H at an interstitial site near the interface between (1-100)-oriented 4H-SiC and its SiO<sub>2</sub> overlayer (within amorphous SiO<sub>2</sub>, 1.8 Å off interface 2, attached to 1 O in charge state q = +1, to 1 C in charge state q = -1) was studied in DFT-r2SCAN (remark: one site in one model; the H stays a proton, with its electrons on the stack's own atoms; the same calculation in HSE06 missed its lab check), where its +1/0 trap level above the valence band edge of 4H-SiC equals 0.33 eV.